r²SCAN gives rock-salt VC [Fm-3m] a density of states within about 0.4 eV of the Fermi level of 0.542 states/eV per atom and a highest zone-centre vibration of the computed cell of 647.4 cm⁻¹. HSE06 predicts that vacancy-ordered double perovskite cesium hafnium bromide [Fm-3m, cubic] has a calculated smallest direct gap of 4.515 eV. PET-MAD-S 1.6 (machine-learned potential) gives Ca2Ir3Si [R-3m, rhombohedral] a bulk modulus of 156 GPa. optPBE-vdW gives dititanium carbide [P-31m, trigonal] an energy of formation of -0.65 eV per atom. PET-OMat-S (machine-learned potential) gives SnGe3 [Imm2, orthorhombic] a volume of 27.0 Å³ per atom. optB86b-vdW+U+SOC predicts that cuprous chromite [Cmcm, orthorhombic] (under uniaxial strain of -3% in the [100] direction) has a net moment of 0.00 μB per atom. optB86b-vdW predicts that LaTiNiAs2 [I-4m2, tetragonal] has a volume of 19.2 Å³ per atom. PET-OMat-S+D3(BJ) (machine-learned potential) predicts that CoGa2Se4 [I-42m, tetragonal] (+1.5% biaxial strain parallel to (001)) has a highest zone-centre vibration of the computed cell of 273.6 cm⁻¹, an energy relative to the unstrained cell of 2.158 meV/atom and a mean in-plane stress, positive in tension of 0.985 GPa. When unstrained BeSe (zincblende, F-43m) is measured, the smallest direct gap is 5.5 eV (direct gap at zone centre). GW (G0W0 from r²SCAN) predicts that wurtzite beryllium selenide (+4.5% [1-100]/[11-20] shear strain) has a calculated smallest direct gap of 5.250 eV. r²SCAN+rVV10 predicts that HfNiC [P-62m, hexagonal] has a volume of 11.0 Å³ per atom. r²SCAN+D3(BJ) gives ZrTe2S6 [C2/m, monoclinic] (-1% biaxial strain parallel to (001)) a calculated band gap of 1.11 eV. HISS gives AgBGeO4 [I-4] a calculated band gap of 4.55 eV.